First-principles data

4H-SiC:Zn (P63mc, [Zn] = 3.0×10²¹ cm⁻³, 6.25% of Si sites), ordered array of neutral impurities on hexagonal (h) sites, 4 nearest-neighbor C, pure host's r2SCAN lattice, local symmetry 3m, spin-orbit coupling neglected | r2SCAN (remark: not checked against measurements; another form is close in energy, and other methods may prefer it; its carriers are neither clearly free nor bound; the valence band edge is ill-defined) | calculated mean position of the second-lowest minority-spin-channel impurity band within the gap with respect to the valence-band top: 0.49 eV | calculated minimum of the second-lowest minority-spin dopant-induced band in the gap relative to the valence band maximum: -0.05 eV | calculated upper edge of the second-lowest minority-spin in-gap impurity band relative to the VBM: 0.87 eV | occupation fraction of the 2nd-lowest minority-spin gap-state band: 6 % | share of the second-lowest minority-spin impurity band in the gap residing on Zn: 19 % | projected weight on the zinc dopant's neighbours of the second-lowest minority-spin impurity band in the band gap: 57 %